With LDA, we obtain for BaSrCoWO₆ (F4̄3m, #216) (remark: not the ground state) an average DOS within approximately ±0.4 eV of the Fermi level of 0.342 states/eV per atom, a degree of spin polarisation around EF of -88.67 % and a largest local magnetic moment (spin contribution) of 2.532 Bohr magnetons.
Calculations on intermetallic Au₃Ag₄Sn₂ (C2/m, #12) with HSE06 yield an average DOS within approximately ±0.4 eV of the Fermi level of 0.266 states/eV per atom.
Calculations on a neutral vacant silicon site in PdNi₃GeSi₃ (R3, #146) (calculated in a cell of 32 atoms) with HSE06 (remark: doubtful: the average over energy may be far from the value at the Fermi level itself, and can even change the other way) yield an average DOS within approximately ±0.4 eV of the Fermi level of 0.263 states/eV per atom.
With HSE06, we obtain for neutral molybdenum on the tantalum site (site 2 of 4) in intermetallic Ta₇Mo (P2/m, #10) (calculated in a cell of 32 atoms) an average DOS within approximately ±0.4 eV of the Fermi level of 0.927 states/eV per atom.